Task: estimate the GFN1-xTB (tight binding) result for Be4TeSe3 in P-43m.
Answer: energy of mixing from BeTe and BeSe in the F-43m structure 36.10 meV/atom